DFT results

At the r2SCAN+rVV10 level, the removal of one surface atom as H2S(g) on monolayer MoS2, after adsorbing 5.7 H per nm² (1.40 nm² cell) (remark: not checked against measurements; an upper bound; this coverage is unstable against its neighbours, or a lower structure was missed) shows a lowest-energy removal cost among the sites examined, any ligands taken off the surface of -1.55 eV.
At the rev-vdW-DF2//r2SCAN+rVV10 level, the removal of one surface atom as H2O(g) on initially uncovered monoclinic-phase ZrO2 (-111) facet following adsorption of 6.8 HCl per square nanometre (1.33 nm² supercell) (remark: not checked against measurements; a rebuilt layer, which a real surface needn't reach; an upper bound) shows a lowest-energy removal cost among the sites examined, any ligands taken off the surface of 1.21 eV.
According to HSE06//r2SCAN+rVV10, the removal of one surface atom as GeF4(g) on Ge(100) slab with F surface coverage of 7.8 atoms per square nanometre, built from the bare p(2×2) surface with buckled dimers (1.28 nm² supercell) (remark: not checked against measurements; a rebuilt layer, which a real surface needn't reach; an upper bound) has a lowest-energy removal cost among the sites examined, any ligands taken off the surface of 2.74 eV.
At the rev-vdW-DF2//r2SCAN+rVV10 level, the removal of one surface atom as InF3(g) on initially unpassivated InP(110) with fluorine adsorbed to an areal density of 4.1 atoms/nm² (1.47 nm² supercell) (remark: not checked against measurements; a rebuilt layer, which a real surface needn't reach; an upper bound) shows a lowest-energy removal cost among the sites examined, any ligands taken off the surface of 4.07 eV.
According to r2SCAN+rVV10, the removal of one surface atom as RuF4(g) on F-covered Ru(0001) at a coverage of 15.9 F atoms/nm², starting from the clean surface (0.76 nm² supercell) (remark: not checked against measurements; an upper bound) has a lowest-energy removal cost among the sites examined, any ligands taken off the surface of 2.77 eV.
According to RPBE//r2SCAN+rVV10, the removal of one surface atom as SiCl3(g) on Si(111), with one H on each top Si atom, after adsorbing 5.2 HCl per nm² (1.15 nm² cell) (remark: not checked against measurements; a rebuilt layer, which a real surface needn't reach; an upper bound) has a lowest-energy removal cost among the sites examined, any ligands taken off the surface of 2.57 eV.
At the r2SCAN+rVV10 level, the removal of one surface atom as AgCl(g) on initially bare Ag(111), after adsorbing 6.9 Cl per nm² (0.86 nm² cell) (remark: not checked against measurements; an upper bound) shows a lowest-energy removal cost among the sites examined, any ligands taken off the surface of 2.79 eV.
At the RPBE//r2SCAN+rVV10 level, the removal of one surface atom as H2O(g) on rearranged OH-terminated amorphous Al2O3 after adsorption of 5.4 HF/nm² (1.11 nm² supercell) (remark: not checked against measurements; a rebuilt layer, which a real surface needn't reach; an upper bound; one patch of a glass that a learned potential made) shows a lowest-energy removal cost among the sites examined, any ligands taken off the surface of 0.58 eV.
At the r2SCAN+rVV10 level, the removal of one surface atom as HfF4(g) on initially uncovered monoclinic-phase HfO2 (-111) facet following adsorption of 10.7 HF per square nanometre (1.31 nm² supercell) (remark: not checked against measurements; a rebuilt layer, which a real surface needn't reach; an upper bound) shows a lowest-energy removal cost among the sites examined, any ligands taken off the surface of 2.88 eV.
At the rev-vdW-DF2//r2SCAN+rVV10 level, the removal of one surface atom as CH(g) on H/diamond(100), coverage 2.0 H nm⁻², adsorbed on the clean 2×1 reconstruction with symmetric dimers (1.01 nm² supercell) (remark: not checked against measurements; an upper bound; its electronic state is in doubt; r2SCAN+rVV10's magnetism here may be an artefact) shows a lowest-energy removal cost among the sites examined, any ligands taken off the surface of 10.50 eV.
According to HSE06//r2SCAN+rVV10, the removal of one surface atom as SiCl3(g) on Si0.5Ge0.5(100)-(2×1), with one H on each dimer atom, after adsorbing 2.4 HCl per nm² (1.23 nm² supercell) (remark: not checked against measurements; a rebuilt layer, which a real surface needn't reach; an upper bound; one random arrangement of the alloy) has a lowest-energy removal cost among the sites examined, any ligands taken off the surface of 2.67 eV.
According to RPBE//r2SCAN+rVV10, the removal of one surface atom as AlI(g) on I-covered Al(110) at a coverage of 6.7 I atoms/nm², starting from the clean surface (0.90 nm² supercell) (remark: not checked against measurements; an upper bound) has a lowest-energy removal cost among the sites examined, any ligands taken off the surface of 1.21 eV.
According to rev-vdW-DF2//r2SCAN+rVV10, the removal of one surface atom as NH3(g) on AlN(10-10), with one F on each top Al and one H on each top N, after adsorbing 2.2 HF per nm² (0.93 nm² supercell) (remark: not checked against measurements; a rebuilt layer, which a real surface needn't reach; an upper bound) has a lowest-energy removal cost among the sites examined, any ligands taken off the surface of 1.02 eV.
At the RPBE//r2SCAN+rVV10 level, the removal of one surface atom as Cu(g) on H-covered Cu(110) at a coverage of 2.8 H atoms/nm², starting from the clean surface (0.72 nm² supercell) (remark: not checked against measurements; an upper bound) shows a lowest-energy removal cost among the sites examined, any ligands taken off the surface of 3.26 eV.
According to rev-vdW-DF2//r2SCAN+rVV10, the removal of one surface atom as AlF3(g) on initially unpassivated NiAl(110) with fluorine adsorbed to an areal density of 13.0 atoms/nm² (0.92 nm² supercell) (remark: not checked against measurements; a rebuilt layer, which a real surface needn't reach; an upper bound) has a lowest-energy removal cost among the sites examined, any ligands taken off the surface of 3.01 eV.
At the HSE06//r2SCAN+rVV10 level, the removal of one surface atom as ZnF2(g) on initially bare wurtzite ZnO(10-10) after O → 2 F substitution of 4.5 O per nm² (1.34 nm² supercell) (remark: not checked against measurements; an upper bound) shows a lowest-energy removal cost among the sites examined, any ligands taken off the surface of 2.96 eV.
According to HSE06//r2SCAN+rVV10, the removal of one surface atom as H2O(g) on initially bare (100)-oriented MgO after a surface uptake of 2.8 × 10¹⁴ HCl/cm² (1.41 nm² supercell) (remark: not checked against measurements; a rebuilt layer, which a real surface needn't reach; an upper bound) has a lowest-energy removal cost among the sites examined, any ligands taken off the surface of 1.58 eV.
At the r2SCAN+rVV10 level, the removal of one surface atom as H2O(g) on SnO2(110) (rutile, fluorinated, initial terminal F: 4.7 nm⁻², initial bridging F: 4.7 nm⁻², HF adsorbed: 6.2 nm⁻²) (1.29 nm² supercell) (remark: not checked against measurements; a rebuilt layer, which a real surface needn't reach; an upper bound; sensitive to the slab's thickness) shows a lowest-energy removal cost among the sites examined, any ligands taken off the surface of 1.66 eV.
At the rev-vdW-DF2//r2SCAN+rVV10 level, the removal of one surface atom as GaCl3(g) on GaN(0001) having three Ga–OH and one Ga–H2O per four top-layer Ga atoms, with 2.9 Ga–OH per nm² then converted to Ga–Cl (1.05 nm² supercell) (remark: not checked against measurements; an upper bound; the polar slab has an unscreened field; the starting surface has a lower form) shows a lowest-energy removal cost among the sites examined, any ligands taken off the surface of 6.54 eV.
According to rev-vdW-DF2//r2SCAN+rVV10, the removal of one surface atom as TiF(g) on initially bare TiN(100), after adsorbing 16.8 F per nm² (0.71 nm² cell) (remark: not checked against measurements; a rebuilt layer, which a real surface needn't reach; an upper bound; the slab may be too thin) has a lowest-energy removal cost among the sites examined, any ligands taken off the surface of 7.76 eV.
At the r2SCAN+rVV10 level, the removal of one surface atom as Ni(g) on adsorbate-free Ni(100) (0.96 nm² supercell) (remark: not checked against measurements; an upper bound) shows a lowest-energy removal cost among the sites examined, any ligands taken off the surface of 5.40 eV.
At the RPBE//r2SCAN+rVV10 level, the removal of one surface atom as InCl3(g) on hydroxylated bixbyite In2O3(111), with 3.4 bridging OH per nm², after replacing 3.4 OH per nm² by Cl (1.78 nm² supercell) (remark: not checked against measurements; an upper bound) shows a lowest-energy removal cost among the sites examined, any ligands taken off the surface of 3.25 eV.
According to r2SCAN+rVV10, the removal of one surface atom as AlF3(g) on initially unpassivated RuAl(110) with fluorine adsorbed to an areal density of 23.9 atoms/nm² (1.00 nm² supercell) (remark: not checked against measurements; a rebuilt layer, which a real surface needn't reach; an upper bound; r2SCAN+rVV10's magnetism here may be an artefact) has a lowest-energy removal cost among the sites examined, any ligands taken off the surface of 3.53 eV.
According to RPBE//r2SCAN+rVV10, the removal of one surface atom as GaF(g) on initially bare (110)-oriented GaAs after a surface uptake of 6.7 × 10¹⁴ HF/cm² (1.35 nm² supercell) (remark: not checked against measurements; an upper bound) has a lowest-energy removal cost among the sites examined, any ligands taken off the surface of 1.93 eV.